First-principles data

When the trigonal Zr₆Sn₁₆TaMoO₄₈ (112̄0) surface (P3̄1m, #162) is calculated with r²SCAN (remark: may be polar), the γ_surf is 1.37 J/m2. When W4Mo4Re3Si22 (C2/m) is calculated with r²SCAN, the B0 is 231 GPa. When epsilon-Cu₁₅Si₄ is calculated with r²SCAN, the G-modulus is 62 GPa and the Young's modulus E is 166 GPa. We ran r²SCAN on tetragonal Ni₂FeGa (P4/mmm, #123) and found that its enthalpy of formation is -0.21 eV/atom. We ran r²SCAN+rVV10 on monoclinic In₂GaAl₉Sb₁₂ (Pm, #6) and found that its calculated band gap Eg is 0.96 eV. When TlTa2S4 (Pmc21) is calculated with r²SCAN, the enthalpy of formation is -1.16 eV/atom. We ran r²SCAN on orthorhombic Zr₆SiSb₂ (Immm, #71) and found that its magnetization M is 0.00 μ_B/atom. We ran PET-OMat, by classical dynamics on rhombohedral Nb₃Fe₃Al₂ (R3̄m, #166) (element: Fe, temperature: 1200, vacancies: 2) (remark: an upper limit) and found that its log₁₀ of the iron self-diffusion coefficient (or its upper limit) from molecular dynamics with a universal machine-learning potential at 1200 K with 2% of Fe sites vacant is -8.27 cm²/s. When the trigonal TlZr₂AsTe₂ (0001) surface (P3̄m1, #164) is calculated with r²SCAN+rVV10, the γ_surf is 0.35 J/m2. We ran r²SCAN+rVV10 on rhombohedral CaMgSe₂ (R3̄m, #166) and found that its B0 is 60 GPa. We ran HSE06 with spin-orbit coupling on stannite Ag₂CdGeSe₄ (I4̄2m, #121) and found that its calculated band gap Eg is 0.78 eV. When rhombohedral Ga₅Se₇ (R3̄, #148) is calculated with r²SCAN+rVV10, the enthalpy of formation is -0.54 eV/atom. We ran r²SCAN on orthorhombic Co₂NiSi (Cmcm, #63) and found that its largest site-resolved magnetic moment is 1.54 μB, its μ_0M_s is 0.00 T, its spin polarization ratio at the Fermi energy (absolute value) is 0.00 % and its ferromagnetic stabilization energy relative to the lowest competing magnetic order is -38 meV per magnetic atom. When rhombohedral CoPdPt₂ (R3̄m, #166) is calculated with r²SCAN, the G-modulus is 91 GPa and the Young's modulus E is 241 GPa. We ran HSE06+D3 on monoclinic CsInBr₃ (P2₁/c, #14) and found that its cell volume per atom is 36.5 Å3/atom. When monoclinic Lu₃Hf₂N₄ (C2/m, #12) is calculated with r²SCAN, the magnetization M is 0.00 μ_B/atom. When Ho5Ru2Te2 (Cmce) is calculated with r²SCAN+rVV10, the cell volume per atom is 25.2 Å3/atom. When rhombohedral cesium germanium trichloride (R3m, #160) is calculated with r²SCAN+rVV10, the cell volume per atom is 30.8 Å3/atom. When ullmannite-type PdSbS is calculated with r²SCAN, the magnetization M is 0.00 μ_B/atom. We ran r²SCAN on Ge10Si3O26 (P42/mnm) and found that its cell volume per atom is 9.0 Å3/atom. When orthorhombic VO[BO₂F(OH)] (P2₁2₁2₁, #19) is calculated with r²SCAN+U+rVV10, the B0 is 64 GPa. We ran r²SCAN on monoclinic Ba₄O(O₂)₃ (C2/m, #12) and found that its calculated minimum direct band gap is 2.90 eV. We ran r²SCAN on tetragonal copper selenophosphate (I4̄2m, #121) and found that its B0 is 72 GPa. When cubic La₈SiTe₇ (Fm3̄m, #225) is calculated with r²SCAN+rVV10, the B0 is 59 GPa. We ran HSE on triclinic PbIn₁₅O₂₄ (P1, #1) and found that its magnetization M is 0.00 μ_B/atom. We ran r²SCAN+D4 on orthorhombic Bi₃SbS₆ (Pmc2₁, #26) and found that its G-modulus is 16 GPa and its Young's modulus E is 41 GPa. When Mg2Ni3Al2 (I4/mmm) is calculated with r²SCAN, the enthalpy of formation is -0.44 eV/atom. We ran r²SCAN on orthorhombic HfMn₂Pt₃Sb₃ (Imm2, #44) and found that its crystallographic density Dx is 11.01 g cm⁻³, its signed distance to the hull of all other phases (positive above) is -14 meV per atom, its crystal binding energy relative to isolated atoms is 4.92 eV/atom and its total DOS at the Fermi energy is 0.18 per eV per atom. We ran r²SCAN on monoclinic Lu₁₄RhHfW₈O₄₈ (P2, #3) and found that its G-modulus is 81 GPa and its Young's modulus E is 212 GPa. We ran r²SCAN on Ge2Ir2O3 (P-1) and found that its enthalpy of formation is -1.00 eV/atom. We ran r²SCAN on orthorhombic Ni₂SiP (Pbca, #61) and found that its crystallographic density Dx is 5.96 g cm⁻³, its signed distance to the hull of all other phases (positive above) is 23 meV per atom, its crystal binding energy relative to isolated atoms is 4.80 eV/atom and its total DOS at the Fermi energy is 0.35 per eV per atom. We ran r²SCAN+rVV10 on triclinic Cs₂NiTe₂S (P1, #1) and found that its G-modulus is 9 GPa and its Young's modulus E is 25 GPa.